When Ta3VCr8 [P3m1] is calculated with r2SCAN, the unscreened plasma energy of free electrons is 3.09 eV, the least unscreened plasma energy over polarisations is 2.99 eV, the lowest plasmon is 10.22 eV, the sunlight absorbed by an opaque piece is 38 %, the daylight through a 10 nm film is 10 % and the width of hyperbolic range is 0.00 eV.

When Hf2NiSi2 [P4/mbm, #127] is calculated with r2SCAN, the unscreened plasma energy of free electrons is 2.82 eV, the least unscreened plasma energy over polarisations is 2.76 eV, the lowest plasmon is 19.18 eV, the sunlight absorbed by an opaque piece is 47 %, the daylight through a 10 nm film is 24 % and the width of hyperbolic range is 0.00 eV.

We ran r2SCAN on Ba3Pd2Sn3 [Cmcm, #63] and found that its unscreened plasma energy of free electrons is 2.44 eV, its least unscreened plasma energy over polarisations is 1.15 eV, its lowest plasmon is 10.76 eV, its sunlight absorbed by an opaque piece is 52 %, its daylight through a 10 nm film is 35 % and its width of hyperbolic range is 0.00 eV.

When ScSbSe [P4/nmm, #129] is calculated with r2SCAN, the unscreened plasma energy of free electrons is 5.06 eV, the least unscreened plasma energy over polarisations is 1.28 eV, the lowest plasmon is 17.34 eV, the sunlight absorbed by an opaque piece is 50 %, the daylight through a 10 nm film is 38 % and the width of hyperbolic range is 0.91 eV.

When Y4PdSn8 [Pmm2, #25] is calculated with r2SCAN, the unscreened plasma energy of free electrons is 3.84 eV, the least unscreened plasma energy over polarisations is 2.21 eV, the lowest plasmon is 13.61 eV, the plasmonic quality −ε1/ε2 at 633 nm is 0.06, the sunlight absorbed by an opaque piece is 40 % and the daylight through a 10 nm film is 23 %.

We ran r2SCAN on Pd2ZrGa [Pmmn] and found that its unscreened plasma energy of free electrons is 3.43 eV, its least unscreened plasma energy over polarisations is 3.35 eV, its lowest plasmon is 13.49 eV, its sunlight absorbed by an opaque piece is 47 %, its daylight through a 10 nm film is 22 % and its width of hyperbolic range is 0.00 eV.

We ran r2SCAN on Ti2NbGa [P4/mmm, #123] and found that its unscreened plasma energy of free electrons is 3.74 eV, its least unscreened plasma energy over polarisations is 3.33 eV, its lowest plasmon is 18.29 eV, its sunlight absorbed by an opaque piece is 40 %, its daylight through a 10 nm film is 19 % and its width of hyperbolic range is 0.00 eV.

When La2AgIn [Pmm2, #25] is calculated with r2SCAN, the unscreened plasma energy of free electrons is 2.71 eV, the least unscreened plasma energy over polarisations is 2.03 eV, the lowest plasmon is 11.16 eV, the plasmonic quality −ε1/ε2 at 633 nm is 0.28, the sunlight absorbed by an opaque piece is 41 % and the daylight through a 10 nm film is 27 %.